Relaxed structures from a DFT study of a P vacancy near the interface of Al2O3 on In-terminated InP(001)

They can include metastable forms and reference structures, such as a clean host or a free molecule. Learned potentials proposed many of the starting structures, and made any amorphous part.

A periodic cell (Al58H2In56O98P47, charge +3), relaxed in r2SCAN:
261
Lattice="11.8136 0 0 0 11.8136 0 0.3338 0.4991 31.6408" pbc="T T T"
In 0.516 0.139 0.04
In 8.976 3.024 0.111
In 11.525 6.245 0.145
O 7.879 10.863 0.115
In 2.736 3.28 0.193
In 6.041 0.032 0.417
In 8.891 9.198 0.835
In 2.921 9.058 0.959
P 4.507 4.731 1.535
P 7.404 1.761 1.695
P 10.275 4.612 1.683
P 7.296 7.46 1.75
P 1.538 1.692 1.818
P 1.353 7.379 1.836
P 10.626 10.742 1.82
P 4.534 10.605 2.027
In 5.881 3.255 3.13
In 8.954 0.268 3.176
In 11.791 3.161 3.177
In 3.045 6.035 3.215
In 8.834 6.063 3.226
In 11.832 9.073 3.284
In 2.956 0.29 3.374
In 5.96 8.957 3.352
P 4.521 1.748 4.729
P 10.346 1.732 4.748
P 1.516 4.583 4.683
P 7.368 4.617 4.73
P 10.336 7.552 4.701
P 7.484 10.539 4.675
P 4.406 7.548 4.778
P 1.523 10.518 4.778
In 5.976 0.187 6.17
In 11.82 0.204 6.196
In 2.978 3.139 6.217
In 8.855 3.168 6.227
In 5.925 6.09 6.234
In 11.847 6.08 6.166
In 8.9 9.05 6.205
In 2.972 9.052 6.27
P 1.504 1.656 7.689
P 7.402 1.666 7.699
P 4.441 4.614 7.695
P 10.353 4.642 7.685
P 1.477 7.556 7.688
P 7.404 7.589 7.688
P 4.478 10.549 7.683
P 10.363 10.525 7.688
In 2.982 0.18 9.19
In 8.884 0.182 9.172
In 5.917 3.138 9.181
In 11.83 3.141 9.153
In 2.962 6.08 9.167
In 8.88 6.114 9.187
In 5.918 9.047 9.186
In 11.813 9.028 9.178
P 10.366 1.666 10.636
P 1.477 4.627 10.642
P 4.441 7.533 10.64
P 1.499 10.484 10.647
P 7.391 10.531 10.642
P 4.43 1.688 10.669
P 7.361 4.654 10.652
P 10.367 7.555 10.688
In 5.941 0.215 12.13
In 2.955 3.184 12.135
In 8.874 3.17 12.076
In 2.919 8.934 12.131
In 8.85 9.037 12.126
In 11.824 11.958 12.114
In 5.884 6.092 12.207
In 11.863 6.08 12.186
P 4.421 10.465 13.469
P 1.483 1.688 13.587
P 7.409 1.744 13.569
P 10.334 4.618 13.633
P 7.421 7.545 13.631
P 10.292 10.54 13.58
P 4.352 4.635 13.716
P 1.487 7.518 13.741
In 2.961 11.917 14.943
In 11.454 2.778 14.954
In 5.947 9.123 14.995
In 8.909 0.303 15.087
In 5.943 3.198 15.106
In 11.612 8.942 15.094
In 8.919 6.11 15.197
In 2.923 6.039 15.347
P 4.829 1.215 16.297
P 1.307 10.611 16.365
P 7.371 10.649 16.438
P 4.598 7.604 16.549
P 7.443 4.558 16.656
P 10.504 7.376 16.732
P 10.449 1.456 16.779
In 2.874 9.064 17.577
In 8.927 9.066 17.631
In 6.396 6.447 17.979
In 3.43 2.009 18.064
In 1.85 5.571 18.103
In 8.921 2.963 18.159
O 1.462 7.663 18.315
In 6.32 11.975 18.425
O 7.321 8.134 18.655
In 0.923 11.634 18.666
O 1.533 1.851 18.825
O 2.736 10.458 19.143
O 7.814 1.412 19.177
O 4.494 3.337 19.17
H 9.599 4.053 19.307
O 8.558 10.314 19.384
O 3.396 5.972 19.617
O 4.31 0.802 19.7
O 0.832 4.584 19.765
Al 0.769 8.22 19.79
O 5.651 10.334 19.818
O 11.162 9.241 19.881
Al 4.655 4.814 20.015
O 6.08 5.852 19.979
Al 7.13 9.32 19.965
Al 1.141 2.877 20.218
Al 3.989 10.942 20.304
O 11.599 11.659 20.339
Al 10.027 10.716 20.376
O 11.727 7.037 20.795
Al 4.427 2.269 20.853
O 2.207 8.327 20.906
Al 7.952 1.439 20.992
O 11.419 2.488 20.968
Al 3.068 6.827 21.125
O 6.256 2.197 21.167
O 2.612 2.911 21.222
Al 0.424 5.463 21.268
O 9.519 0.505 21.352
O 7.103 8.28 21.428
O 4.738 4.032 21.606
Al 6.192 6.732 21.556
Al 10.804 8.405 21.606
O 8.517 3.088 21.716
O 9.473 9.65 21.693
Al 11.356 0.845 21.906
O 3.159 10.637 21.907
O 2.083 5.626 22.024
Al 10.251 3.271 22.099
O 4.513 6.912 22.086
O 7.286 11.949 22.148
Al 6.73 3.684 22.175
O 4.277 1.087 22.336
O 10.891 4.915 22.302
Al 2.1 9.261 22.471
O 1.246 0.917 22.575
Al 3.025 4.093 22.586
O 6.897 5.46 22.569
O 0.286 9.142 22.618
O 9.745 7.419 22.652
Al 8.364 8.63 22.756
Al 5.943 1.046 22.863
Al 2.825 12.061 23.04
Al 8.916 11.531 23.051
O 10.796 11.515 23.292
O 10.966 2.289 23.395
O 6.447 2.683 23.607
Al 10.207 6.02 23.599
O 1.576 3.755 23.744
O 2.804 8.095 23.661
O 4.103 4.761 23.869
O 8.478 10.024 23.933
Al 1.065 2.054 23.975
Al 3.768 6.575 23.993
Al 11.77 10.274 23.985
O 7.545 7.74 24.074
O 1.807 10.385 24.147
O 8.767 1.166 24.155
Al 7.184 6.046 24.271
O 8.898 5.21 24.425
O 2.789 1.244 24.546
O 11.669 6.374 24.549
O 6.117 0.438 24.614
O 5.276 6.87 24.84
Al 7.273 1.762 24.851
Al 1.133 5.13 24.861
Al 10.261 1.645 25.079
Al 2.381 8.981 25.153
O 12.05 1.458 25.407
Al 5.015 4.525 25.367
O 6.749 4.773 25.418
O 2.565 5.999 25.358
Al 8.136 8.977 25.354
O 10.979 9.586 25.392
O 6.341 9.588 25.625
O 9.416 7.622 25.77
Al 11.333 7.788 25.848
O 10.186 3.337 25.942
Al 8.493 4.15 25.888
Al 3.676 1.392 26.077
O 4.604 2.949 26.127
Al 5.393 8.176 26.053
Al 6.06 11.253 26.087
O 7.787 2.534 26.287
O 1.229 8.342 26.305
O 3.706 8.776 26.27
O 1.026 4.3 26.438
O 9.71 0.489 26.479
O 4.545 11.815 26.773
O 8.584 9.751 26.94
Al 10.255 10.542 26.883
Al 0.734 0.998 26.997
O 4.483 5.322 26.975
Al 2.61 5.104 27.131
Al 11.388 3.615 27.224
O 11.096 6.554 27.174
Al 9.328 6.66 27.241
O 6.587 7.458 27.222
O 12.046 11.192 27.217
O 2.375 1.454 27.315
O 8.661 5.056 27.432
O 6.916 12.115 27.419
Al 8.415 1.3 27.598
Al 2.591 8.121 27.674
Al 4.807 3.654 27.881
O 11.527 2.023 28.043
O 1.934 6.46 28.073
Al 5.564 6.329 28.221
Al 7.69 8.862 28.29
O 3.065 3.815 28.367
O 4.179 7.59 28.436
O 10.822 9.432 28.419
Al 12.099 6.161 28.531
Al 5.371 12.194 28.542
O 4.876 2.096 28.636
O 6.17 4.628 28.603
O 8.859 7.475 28.681
O 6.138 9.688 28.67
Al 0.415 10.384 28.749
O 8.62 2.686 28.783
O 11.669 4.46 28.805
O 2.011 9.548 28.8
Al 3.058 1.941 28.94
Al 7.896 4.257 28.888
O 9.204 12.117 29.027
Al 10.635 1.247 29.4
O 3.679 11.97 29.358
Al 5.166 8.552 29.544
Al 10.052 8.392 29.685
O 11.521 7.139 29.794
O 8.517 9.543 29.819
O 6.078 7.068 29.91
Al 3.016 10.507 29.945
O 11.798 11.741 29.868
Al 8.031 11.211 29.989
O 6.438 12.046 30.017
O 1.754 2.195 30.164
Al 0.551 3.512 30.155
O 8.113 4.83 30.604
O 10.915 2.489 30.724
O 4.151 9.357 30.686
H 4.326 3 30.898
O 1.261 4.751 31.202
O 2.09 10.815 31.407
O 10.368 8.369 31.455
In 6.781 6.192 31.613

A periodic cell (Al58H2In56O98P47, charge +2, net moment 1 μB), relaxed in r2SCAN:
261
Lattice="11.8136 0 0 0 11.8136 0 0.3338 0.4991 31.6408" pbc="T T T"
In 0.514 0.144 0.049
In 8.975 3.043 0.126
O 7.886 10.863 0.114
In 2.746 3.302 0.211
In 11.517 6.268 0.153
In 6.05 0.036 0.424
In 8.905 9.214 0.869
In 2.92 9.068 0.966
P 4.507 4.747 1.543
P 7.403 1.772 1.697
P 10.275 4.631 1.688
P 1.536 1.706 1.818
P 1.35 7.393 1.841
P 7.298 7.476 1.752
P 10.633 10.764 1.836
P 4.533 10.617 2.026
In 5.879 3.264 3.135
In 8.952 0.284 3.185
In 11.793 3.175 3.18
In 3.045 6.051 3.219
In 8.83 6.076 3.234
In 11.836 9.09 3.295
In 2.955 0.304 3.375
In 5.957 8.969 3.357
P 4.521 1.756 4.733
P 1.519 4.594 4.686
P 7.366 4.626 4.733
P 10.337 7.562 4.705
P 7.484 10.549 4.678
P 10.347 1.747 4.752
P 4.405 7.561 4.785
P 1.528 10.533 4.785
In 5.975 0.197 6.17
In 11.818 0.216 6.197
In 2.977 3.149 6.216
In 8.853 3.179 6.229
In 5.924 6.099 6.235
In 11.848 6.092 6.165
In 8.899 9.059 6.205
In 2.973 9.068 6.274
P 1.506 1.663 7.692
P 7.405 1.672 7.702
P 4.444 4.62 7.698
P 10.356 4.649 7.686
P 1.479 7.564 7.69
P 7.406 7.596 7.692
P 10.364 10.532 7.689
P 4.482 10.558 7.689
In 2.981 0.188 9.187
In 8.885 0.188 9.171
In 5.917 3.143 9.178
In 11.828 3.146 9.15
In 2.962 6.088 9.161
In 8.882 6.121 9.183
In 11.812 9.033 9.174
In 5.92 9.055 9.184
P 10.37 1.668 10.64
P 1.48 4.63 10.64
P 4.445 7.535 10.64
P 1.5 10.488 10.647
P 7.397 10.533 10.644
P 4.435 1.69 10.671
P 7.37 4.654 10.653
P 10.371 7.558 10.691
In 5.947 0.22 12.124
In 2.954 3.186 12.127
In 8.878 3.173 12.075
In 2.921 8.938 12.12
In 8.851 9.039 12.123
In 11.826 11.958 12.111
In 5.888 6.093 12.197
In 11.865 6.077 12.18
P 4.428 10.464 13.464
P 1.487 1.689 13.589
P 7.42 1.741 13.574
P 10.344 4.613 13.64
P 7.427 7.539 13.63
P 10.298 10.536 13.582
P 4.358 4.632 13.712
P 1.488 7.521 13.736
In 2.967 11.915 14.928
In 11.46 2.773 14.962
In 5.951 9.119 14.983
In 8.919 0.303 15.082
In 5.949 3.199 15.096
In 11.61 8.934 15.089
In 8.928 6.111 15.193
In 2.933 6.049 15.325
P 4.831 1.216 16.297
P 1.319 10.601 16.354
P 7.384 10.638 16.429
P 4.604 7.604 16.549
P 7.451 4.552 16.653
P 10.519 7.359 16.74
P 10.465 1.44 16.792
In 2.879 9.067 17.57
In 8.93 9.051 17.615
In 6.399 6.439 17.967
In 3.43 2.01 18.058
In 8.928 2.956 18.141
In 1.847 5.573 18.089
O 1.472 7.665 18.321
In 6.326 11.97 18.397
In 0.908 11.647 18.634
O 7.321 8.126 18.65
O 1.534 1.858 18.823
O 2.723 10.457 19.143
O 7.81 1.408 19.171
O 4.494 3.334 19.173
H 9.596 4.032 19.31
O 8.56 10.306 19.38
O 3.394 5.97 19.618
O 4.297 0.804 19.703
O 0.833 4.587 19.767
Al 0.777 8.226 19.79
O 5.647 10.334 19.807
O 11.164 9.238 19.887
Al 4.655 4.815 20.011
O 6.08 5.852 19.975
Al 7.127 9.319 19.95
Al 1.142 2.881 20.215
Al 3.982 10.943 20.292
O 11.599 11.659 20.326
Al 10.028 10.713 20.366
Al 4.425 2.27 20.847
O 11.736 7.041 20.799
O 2.212 8.33 20.911
Al 7.951 1.439 20.981
O 11.422 2.487 20.969
Al 3.07 6.828 21.122
O 6.255 2.198 21.165
O 2.61 2.915 21.223
O 9.521 0.506 21.345
Al 0.427 5.466 21.267
O 7.103 8.283 21.421
Al 6.193 6.734 21.549
O 4.739 4.035 21.605
Al 10.808 8.409 21.604
O 8.517 3.088 21.714
O 9.478 9.657 21.695
Al 11.358 0.841 21.892
O 3.161 10.643 21.908
O 2.086 5.63 22.029
Al 10.251 3.27 22.095
O 4.515 6.916 22.085
O 7.287 11.951 22.143
Al 6.73 3.686 22.169
O 4.277 1.098 22.34
O 10.892 4.917 22.299
Al 2.104 9.265 22.472
O 1.245 0.917 22.572
Al 3.026 4.095 22.584
O 6.898 5.463 22.565
O 9.745 7.422 22.648
O 0.289 9.143 22.62
Al 8.364 8.633 22.748
Al 5.946 1.051 22.856
Al 8.919 11.531 23.041
Al 2.827 12.069 23.035
O 10.799 11.517 23.285
O 10.966 2.296 23.397
O 6.452 2.686 23.604
Al 10.206 6.021 23.595
O 1.576 3.756 23.743
O 2.807 8.101 23.664
O 4.103 4.764 23.868
O 8.476 10.026 23.928
Al 1.059 2.056 23.972
Al 3.766 6.578 23.989
Al 11.77 10.277 23.984
O 8.77 1.165 24.149
O 7.544 7.742 24.067
O 1.805 10.387 24.151
Al 7.183 6.049 24.267
O 8.897 5.213 24.422
O 2.786 1.247 24.545
O 11.666 6.375 24.548
O 6.119 0.439 24.607
Al 7.277 1.761 24.843
O 5.273 6.873 24.838
Al 1.131 5.131 24.859
Al 10.26 1.649 25.078
Al 2.378 8.983 25.155
Al 8.132 8.979 25.347
O 12.049 1.458 25.406
Al 5.012 4.532 25.368
O 6.747 4.779 25.416
O 2.562 6.002 25.355
O 10.976 9.588 25.39
O 6.336 9.589 25.617
O 9.413 7.624 25.767
Al 11.329 7.789 25.848
O 10.185 3.341 25.941
Al 8.491 4.153 25.888
Al 3.673 1.396 26.077
O 4.601 2.955 26.123
Al 5.388 8.18 26.052
Al 6.058 11.256 26.083
O 7.787 2.535 26.278
O 1.225 8.343 26.305
O 3.702 8.777 26.274
O 1.023 4.301 26.435
O 9.706 0.491 26.476
O 4.542 11.817 26.764
O 8.578 9.755 26.931
Al 10.251 10.546 26.882
Al 0.731 1 26.998
O 4.479 5.327 26.974
Al 2.605 5.107 27.132
Al 11.386 3.617 27.226
O 11.092 6.557 27.174
Al 9.324 6.665 27.241
O 6.58 7.46 27.218
O 12.044 11.194 27.218
O 2.372 1.457 27.314
O 8.655 5.061 27.431
O 6.915 12.118 27.413
Al 8.412 1.305 27.597
Al 2.585 8.123 27.678
Al 4.803 3.655 27.88
O 11.519 2.023 28.037
O 1.925 6.463 28.073
Al 5.559 6.333 28.224
Al 7.676 8.872 28.282
O 3.062 3.818 28.363
O 4.17 7.587 28.442
O 10.815 9.438 28.415
Al 12.09 6.163 28.537
Al 5.371 12.191 28.543
O 4.873 2.094 28.627
O 6.164 4.633 28.602
O 6.114 9.692 28.647
O 8.85 7.483 28.675
O 8.605 2.693 28.774
O 11.669 4.46 28.805
O 2.004 9.55 28.801
Al 0.408 10.388 28.753
Al 3.056 1.943 28.944
Al 7.89 4.265 28.893
O 9.205 12.127 29.027
Al 10.639 1.253 29.406
O 3.678 11.97 29.353
Al 5.159 8.557 29.543
Al 10.036 8.405 29.684
O 11.5 7.138 29.797
O 8.499 9.553 29.798
O 6.079 7.078 29.907
Al 3.012 10.51 29.947
O 11.793 11.743 29.872
Al 8.037 11.221 29.995
O 6.44 12.046 30.017
O 1.739 2.189 30.152
Al 0.553 3.518 30.164
O 8.109 4.841 30.605
O 10.908 2.501 30.722
O 4.146 9.36 30.686
H 4.296 3.005 30.878
O 1.266 4.76 31.198
O 10.372 8.407 31.447
O 2.087 10.821 31.405
In 6.777 6.208 31.623

A periodic cell (Al58H2In56O98P47, charge +2, net moment 1 μB), relaxed in r2SCAN:
261
Lattice="11.8136 0 0 0 11.8136 0 0.3338 0.4991 31.6408" pbc="T T T"
In 0.519 0.138 0.049
In 8.985 3.032 0.12
O 7.882 10.86 0.114
In 2.749 3.289 0.2
In 11.526 6.258 0.151
In 6.048 0.042 0.413
In 8.905 9.21 0.853
In 2.93 9.07 0.973
P 4.507 4.751 1.527
P 7.4 1.778 1.687
P 10.274 4.631 1.683
P 7.296 7.48 1.746
P 1.534 1.71 1.817
P 1.351 7.397 1.834
P 10.629 10.767 1.823
P 4.534 10.632 2.024
In 5.879 3.276 3.119
In 8.951 0.294 3.166
In 11.795 3.185 3.17
In 3.051 6.06 3.201
In 8.833 6.087 3.221
In 5.96 8.981 3.343
In 11.837 9.099 3.279
In 2.957 0.318 3.37
P 4.516 1.783 4.721
P 10.337 1.766 4.733
P 1.516 4.618 4.667
P 7.358 4.645 4.717
P 10.332 7.585 4.689
P 7.478 10.572 4.66
P 4.398 7.581 4.766
P 1.518 10.552 4.77
In 5.974 0.225 6.146
In 11.853 6.12 6.139
In 11.809 0.24 6.174
In 2.975 3.183 6.196
In 8.847 3.201 6.206
In 5.921 6.125 6.212
In 8.897 9.089 6.18
In 2.969 9.09 6.251
P 10.352 4.684 7.649
P 1.488 1.706 7.658
P 7.393 1.704 7.681
P 4.432 4.661 7.68
P 1.466 7.603 7.672
P 7.394 7.636 7.66
P 4.47 10.595 7.657
P 10.346 10.572 7.669
In 2.97 0.237 9.135
In 5.904 3.177 9.149
In 11.81 3.182 9.117
In 2.96 6.138 9.137
In 8.889 6.169 9.129
In 5.918 9.105 9.147
In 11.797 9.077 9.145
In 8.871 0.228 9.155
P 4.418 1.721 10.635
P 10.348 1.721 10.619
P 1.462 4.676 10.598
P 7.386 4.696 10.588
P 4.432 7.609 10.611
P 1.461 10.575 10.597
P 7.379 10.578 10.627
P 10.342 7.615 10.66
In 2.919 9.077 12.044
In 11.797 0.208 12.101
In 5.922 0.259 12.106
In 2.908 3.201 12.067
In 8.86 3.227 12.055
In 11.834 6.117 12.116
In 5.943 6.167 12.097
In 8.835 9.092 12.112
P 7.392 1.788 13.537
P 4.396 10.544 13.484
P 1.461 1.737 13.58
P 4.437 4.632 13.556
P 10.325 4.683 13.608
P 7.394 7.61 13.624
P 1.421 7.665 13.623
P 10.258 10.607 13.574
In 3.224 6.398 14.832
In 11.407 2.819 14.926
In 5.939 9.21 15.001
In 2.955 12.006 14.975
In 8.844 0.351 15.086
In 5.928 3.201 15.087
In 11.584 9.052 15.107
In 8.912 6.174 15.169
P 4.606 1.471 16.424
P 1.331 10.649 16.395
P 7.218 10.811 16.486
P 7.468 4.559 16.609
P 4.607 7.598 16.559
P 10.444 1.463 16.744
P 10.455 7.478 16.718
In 8.823 9.169 17.536
In 2.833 9.022 17.56
In 3.073 2.902 17.712
In 6.45 6.399 17.982
In 8.908 2.927 18.146
In 1.885 5.481 18.237
O 1.481 7.552 18.335
In 6.057 0.359 18.495
O 7.288 8.142 18.594
In 1.102 11.696 18.717
O 1.573 1.918 18.839
O 7.778 1.397 19.159
O 4.503 3.296 19.18
O 2.75 10.347 19.184
H 9.564 4.032 19.293
O 8.611 10.257 19.378
O 3.451 5.946 19.681
O 4.335 0.704 19.766
Al 0.806 8.168 19.816
O 5.65 10.261 19.829
O 0.819 4.564 19.886
O 11.22 9.203 19.924
Al 7.144 9.31 19.935
Al 4.707 4.773 20.043
O 6.126 5.821 19.986
Al 1.14 2.853 20.273
Al 4.017 10.858 20.331
O 11.643 11.646 20.315
Al 10.079 10.67 20.352
Al 4.394 2.205 20.803
O 11.763 7.009 20.85
O 2.237 8.288 20.938
Al 7.959 1.405 20.973
O 11.411 2.452 20.997
O 6.25 2.158 21.162
Al 3.114 6.804 21.176
O 9.538 0.469 21.33
O 2.623 2.893 21.253
Al 0.449 5.449 21.368
O 7.154 8.249 21.398
O 4.765 3.999 21.624
Al 6.234 6.715 21.562
Al 10.836 8.389 21.626
O 8.52 3.054 21.716
O 9.511 9.642 21.705
Al 11.366 0.804 21.891
O 3.17 10.609 21.94
Al 10.249 3.242 22.123
O 2.127 5.617 22.093
O 4.564 6.904 22.121
O 7.3 11.927 22.145
Al 6.721 3.652 22.169
O 4.271 1.09 22.369
O 10.893 4.886 22.354
Al 2.117 9.235 22.496
O 1.251 0.894 22.581
Al 3.059 4.054 22.611
O 6.917 5.429 22.576
O 9.766 7.404 22.669
Al 8.385 8.611 22.744
O 0.31 9.115 22.653
Al 5.947 1.031 22.845
Al 8.933 11.498 23.03
Al 2.836 12.05 23.051
O 10.813 11.492 23.289
O 10.972 2.276 23.424
O 6.463 2.658 23.607
Al 10.207 6.006 23.628
O 2.825 8.075 23.688
O 1.587 3.73 23.759
O 4.124 4.736 23.89
O 8.486 10 23.928
Al 1.058 2.031 23.983
Al 3.78 6.548 24.01
Al 11.785 10.259 24.002
O 7.546 7.718 24.059
O 8.784 1.128 24.152
O 1.816 10.365 24.18
Al 7.187 6.023 24.277
O 8.9 5.195 24.448
O 6.125 0.412 24.607
O 2.78 1.225 24.564
O 11.681 6.357 24.565
Al 7.29 1.728 24.837
Al 1.143 5.106 24.872
O 5.284 6.845 24.864
Al 10.264 1.623 25.087
Al 2.39 8.963 25.175
Al 8.137 8.957 25.344
O 12.052 1.433 25.422
Al 5.024 4.507 25.391
O 6.755 4.754 25.434
O 2.575 5.972 25.375
O 10.984 9.569 25.405
O 6.342 9.566 25.622
O 9.418 7.601 25.766
Al 8.493 4.126 25.9
Al 11.339 7.771 25.857
O 10.186 3.316 25.958
Al 3.676 1.377 26.085
O 4.604 2.934 26.144
Al 5.395 8.159 26.064
Al 6.063 11.236 26.082
O 7.792 2.504 26.277
O 1.234 8.321 26.322
O 3.711 8.754 26.297
O 9.711 0.468 26.488
O 1.028 4.28 26.451
O 4.548 11.797 26.771
O 8.581 9.73 26.935
Al 10.254 10.524 26.889
Al 0.739 0.977 27.009
O 4.486 5.305 26.995
Al 2.611 5.084 27.145
Al 11.39 3.592 27.234
O 11.093 6.54 27.182
Al 9.325 6.645 27.243
O 6.582 7.444 27.236
O 12.051 11.172 27.229
O 2.378 1.438 27.327
O 8.657 5.041 27.441
O 6.919 12.092 27.419
Al 8.413 1.284 27.6
Al 2.589 8.099 27.694
Al 4.807 3.635 27.899
O 11.529 2.003 28.052
O 1.928 6.439 28.088
Al 5.561 6.315 28.239
Al 7.677 8.85 28.285
O 3.066 3.797 28.383
O 10.815 9.421 28.424
Al 12.091 6.142 28.541
O 4.17 7.564 28.466
Al 5.372 12.168 28.541
O 4.879 2.073 28.643
O 6.167 4.615 28.624
O 8.853 7.465 28.679
O 6.117 9.677 28.655
O 8.603 2.673 28.782
O 11.665 4.441 28.812
O 2.005 9.527 28.818
Al 0.411 10.367 28.763
Al 7.894 4.248 28.899
Al 3.062 1.92 28.953
O 9.206 12.108 29.034
Al 10.64 1.231 29.412
O 3.679 11.949 29.358
Al 5.163 8.543 29.552
Al 10.038 8.386 29.687
O 11.5 7.12 29.799
O 8.499 9.533 29.809
O 6.09 7.068 29.915
O 11.795 11.723 29.881
Al 3.014 10.492 29.954
Al 8.033 11.202 29.994
O 6.438 12.028 30.016
O 1.749 2.174 30.166
Al 0.557 3.5 30.164
O 8.121 4.833 30.608
O 10.915 2.481 30.729
O 4.153 9.349 30.697
H 4.318 2.978 30.902
O 1.269 4.746 31.197
O 10.38 8.396 31.45
O 2.092 10.815 31.414
In 6.79 6.199 31.623
